Within rev-vdW-DF2, the surface reaction hfac(ads) + CH₃OH(ads) → Hhfac(ads) + CH₃O(ads) on Ru(0001) (Hhfac: hexafluoroacetylacetone (enol), hfac: hexafluoroacetylacetonate) (remark: this method missed its lab check; a lower minimum lies just before the saddle) is found to have an Ea relative to separately adsorbed reactants of 0.05 eV.

Within optB88-vdW//rev-vdW-DF2, the CHC(CF₃)O* + O* → CC(CF₃)O* + OH* step on the (111) surface of Ir (remark: the same calculation in rev-vdW-DF2 missed its lab check) is found to have an Ea relative to separately adsorbed reactants of 1.61 eV.

the reaction Si2H6* + Br* → SiH3SiH2* + HBr* on Si-terminated C54-TiSi2(111) precovered with 8.8 Br per nm² (1.36 nm² cell) was studied in r²SCAN+rVV10//rev-vdW-DF2 (remark: the same calculation in rev-vdW-DF2 missed its lab check on clean surfaces' barriers; the surface itself rearranges; the layer has a lower arrangement that the search missed; the barrier may be too high, as the path starts above the reactants' lowest state; the layer rearranges into a lower form than its reference; the search may have missed a lower arrangement of the layer; may include a further rebuilding of the surface; the layer is metastable), where its Ea relative to separately adsorbed reactants equals 2.16 eV.

CH₃CH(CH₃)CH₃* formation via Ta(CH₃CH(CH₂)CH₃)F₄* + H* → TaF₄* + CH₃CH(CH₃)CH₃* on the Al₃Ta(110) surface terminated by aluminum was studied in r²SCAN+rVV10//rev-vdW-DF2 (remark: the same calculation in rev-vdW-DF2 missed its lab check; a lower minimum lies just before the saddle), where its Ea relative to separately adsorbed reactants equals 0.36 eV.

the reaction Ni(CH2CHCH2)(Cp)* + H* → Ni(CH2CHCH2)* + CpH* on Ni-terminated δ-Ni2Si(100) (axes b < a < c) was studied in rev-vdW-DF2 (remark: this method missed its lab check), where its Ea relative to separately adsorbed reactants equals 0.62 eV.

Within optB88-vdW//rev-vdW-DF2, the reaction Si2H6* + I* → SiH3SiH2* + HI* on Si-terminated TaSi2(10-12) (remark: the same calculation in rev-vdW-DF2 missed its lab check; an adsorbate has partly split; the surface itself rearranges; the top lies below the separated reactants or products) is found to have an Ea relative to separately adsorbed reactants of 1.28 eV.

Within RPBE//rev-vdW-DF2, the reaction Ti(N(CH3)2)2Cl* + AlH(CH3)2Cl* → TiH(N(CH3)2)2Cl* + Al(CH3)2Cl* on Al-terminated γ-TiAl(110) (remark: a bond is so stretched that an adsorbate may be little more than its pieces; the barrier may be far too high, as the path may not begin at the reactant's lowest pose) is found to have an Ea relative to separately adsorbed reactants of 0.93 eV.

Within optB88-vdW//rev-vdW-DF2, Si₃H₈(ad) + F(ad) → SiH₃SiH₂SiH₂(ad) + HF(ad) on RhSi(011) (MnP prototype, Si termination, b < a < c) (remark: the same calculation in rev-vdW-DF2 missed its lab check; only an estimate, as no saddle converged) is found to have an Ea relative to separately adsorbed reactants of 1.51 eV.